A surface O atom (bonded to Si, and to Si of the adsorbate; 0.8 Å below the adsorbate-free surface's top heavy atom) beside reacted SiMe3(NMe2) (split into C3H9Si (on O) and C3H9N (with CH3 from the slab, with no bond to the surface)) on (101)-oriented α-cristobalite SiO2 with 4.9 × 10¹⁴ surface OCH3 groups/cm² (surface coverage 0.61 nm⁻²) was studied in r²SCAN on r²SCAN+rVV10 geometries (remark: other products may be lower), where its Bader atomic charge q(O) in the electronic ground state equals -1.63 e and its Bader charge on O in the core-hole state, including the charge of the hole equals -0.91 e. Within DFT (r2SCAN), the Zr(Hf)–In(Hf) complex in monoclinic hafnium dioxide (in the q = -1 charge state) is found to have a q_Bader(O) averaged over 2 atoms 4.1 Å from the defect center of -1.35 e and a QTAIM charge of a single Hf atom 4.1 Å away from the defect centre of 2.63 e. An O atom (bonded to C and Si) of intact adsorbed Si(OEt)4 on bare monoclinic-phase ZrO2 (-111) substrate (surface coverage 0.75 nm⁻²) was studied in r²SCAN on r²SCAN+rVV10 geometries, where its Bader atomic charge q(O) in the electronic ground state equals -1.38 e, its Bader charge on O in the core-hole state, including the charge of the hole equals -0.79 e and its screening electrons gained by the adsorbate with the core hole (Bader count, which overstates charge transfer) equals 0.14. Within DFT (r2SCAN), the W(In)–Al(In) complex in bixbyite indium sesquioxide [Ia-3] (q = +3, 6-fold coordinated In site, host In–O bond lengths 2.13–2.23 Å) is found to have a QTAIM charge of a single O atom 1.1 Å away from the defect centre of -1.35 e, a QTAIM charge of a single O atom 1.5 Å away from the defect centre of -1.15 e, a QTAIM charge of a single O atom 2.3 Å away from the defect centre of -1.40 e, a QTAIM charge of a single O atom 2.6 Å away from the defect centre of -1.40 e, a QTAIM charge of a single O atom 2.8 Å away from the defect centre of -1.19 e and a q_Bader(O) for one atom 2.9 Å from the defect center (lower of 2 distinct values at this distance) of -1.26 e. A surface O atom (bonded to 4 La; 0.9 Å below the adsorbate-free surface's top heavy atom; one of 3 alike) beside reacted hexafluorobutadiene (split into 3 × F (on La) and C4F3 (on La and O)) on hexagonal La2O3 with a bare (0001) surface (surface coverage 0.83 nm⁻²) was studied in r²SCAN on r²SCAN+rVV10 geometries (remark: other products may be lower; a little less sure, as it converged slowly), where its Bader charge on O in the core-hole state, including the charge of the hole equals -0.84 e. A surface O atom (bonded to Si, and to W of the adsorbate; 1.1 Å below the adsorbate-free surface's top heavy atom) beside intact adsorbed WF6 on amorphous Si2N2O with surface densities of 1.7 NH2, 3.4 OH and 3.4 NH per nm² (surface coverage 0.85 nm⁻²) was studied in r²SCAN on r²SCAN+rVV10 geometries (remark: one small patch, and a learned potential made the glass; the surface is metastable, as it has a lower form; a bond of the surface opens), where its Bader atomic charge q(O) in the electronic ground state equals -1.30 e and its Bader charge on O in the core-hole state, including the charge of the hole equals -0.80 e. The Si(Hf)–La(Hf) complex in hafnium(IV) silicate [I4_1/amd] (in the q = -1 charge state) was studied in DFT (r2SCAN), where its q_Bader(O) averaged over 2 atoms 1.3 Å from the defect center equals -1.60 e, its QTAIM charge of a single Si atom 1.7 Å away from the defect centre equals 3.21 e, its QTAIM charge of a single O atom 2.5 Å away from the defect centre equals -1.58 e, its QTAIM charge of a single O atom 2.7 Å away from the defect centre equals -1.50 e, its QTAIM charge of a single O atom 2.9 Å away from the defect centre equals -1.48 e and its QTAIM charge of a single O atom 3.0 Å away from the defect centre equals -1.49 e. Within r²SCAN on r²SCAN+rVV10 geometries, an O atom (bonded to O and 3 Ti of the surface) of adsorbed atomic O on hydroxylated anatase TiO2(001), with 4.7 terminal OH per nm² (coverage 0.78 per nm²) (remark: the real surface's full reconstruction is left out; a bond of the surface opens) is found to have a Bader atomic charge q(O) in the electronic ground state of -0.67 e.